First-principles data

the reaction Si2* → 2 Si* on Si-terminated tetragonal MoSi2(112)
functional: optB88-vdW//rev-vdW-DF2
remark: not checked against measurements; the surface itself rearranges
reaction energy relative to isolated adsorbed species, without coadsorbate interactions: 0.17 eV

amorphous phase of In-Ga-Zn-O with 3:1:2 cation stoichiometry, O atom (neighbours Ga at 1.84 Å (which has 4 O), Zn at 1.94 Å (5 O), In at 2.33 Å (5 O), In at 2.36 Å (6 O)), non-defective cell, melt-quench realization 2, spectrum broadened by 1 eV, photon energies calibrated using the experimental ZnO peak
functional: LAK with a full core hole on r²SCAN geometries
remark: not checked against measurements; a learned potential made the glass
X-ray absorption cross-section σ at O K-edge peak 1 of 4: 0.87 Mb
O K-edge absorption cross section at the 2nd of 4 peaks: 0.95 Mb
oxygen K-edge X-ray absorption cross section at peak 3 of 4: 0.88 Mb
oxygen K-edge X-ray absorption cross section at peak 4 of 4: 0.37 Mb

bare amorphous HfO2, reaction [C6H5N]H* + MoCl5 → [C6H5N]MoCl4* + HCl at a full inhibitor layer of aniline (bound by aniline → C6H6N* + H*; 1.7 per nm²), less one molecule per cell,, 1.19 nm² cell, gas at 10 Pa
functional: transition-state theory on optB88-vdW//r²SCAN+rVV10
remark: not checked against measurements; an upper limit; one patch of a glass that a learned potential made; the reference layer relaxed to a lower form; with estimated vibrations
log10 of the reactive sticking probability at 400 °C: 0.0

bcc Mo(110) / about 10 Å of melt-quenched Ta / bcc Mo(110) junction, 2 small samples computed, value for the lowest in energy, bottom layer written first and top layer last, close-packed atomic rows parallel
functional: r2SCAN
remark: this method missed its lab check; a learned potential made the glass; the film has at least partly crystallized; it has moments that may be an artifact
unrelaxed work of separation at the weakest rigid cut: 4.95 J/m2
relaxed work of separation at the weakest unrelaxed cut: 4.64 J/m2
rigid work of separation (between the lower Mo and the Ta): 6.00 J/m²
rigid work of separation (between the Ta and the upper Mo): 6.04 J/m²